interstitial Rh in amorphous La₂Si₂O₇, total charge +3, E_F halfway between the band edges, sample mean over cells with the metal at each cell's lowest-energy site | r²SCAN (remark: not checked against measurements; a learned potential made the glass) | E_sol (ref. bulk Rh) 3.66 eV | dissolution energy with respect to a free Rh atom -1.75 eV
NbSi₂ (niobium disilicide) (P6₂22), Sc_Nb center, rich limits from the elemental reference phases or the onset of spontaneous vacancy formation, neglecting secondary compound phases | PBEsol on r2SCAN geometries (remark: not checked against measurements) | solution energy of Sc under Nb-rich conditions, relative to bulk Sc 0.44 eV | solution energy of Sc under Si-rich conditions, relative to bulk Sc -1.54 eV
WSi₂ (tungsten disilicide) (I4/mmm), Pᵢ center, most favorable site, P coordination: 4 Si + 3 W, host Si off-lattice, referenced to PH₃ with H₂ as product | r2SCAN+rVV10 on rescaled r2SCAN geometries (remark: not checked against measurements) | E_sol (no ZPE) 6.50 eV | ZPE-corrected solution energy (ZPE from r2SCAN) 6.34 eV
glassy Y₂Si₂O₇, one Ne atom, most stable site in a single supercell, center 2.57 Å from the nearest unperturbed host atom, shortest guest–host distance d(Ne–O) = 2.63 Å | rev-vdW-DF2 on r2SCAN+rVV10 geometries (remark: not checked against measurements; a learned potential made the glass) | gas insertion energy E_ins (w.r.t. the free gas, negative for binding) 0.06 eV